* monoclinic Li10Mg(PO4)4 (Pm): HSE06 density 2.51 g/cm³, energy above competing phases 36 meV/atom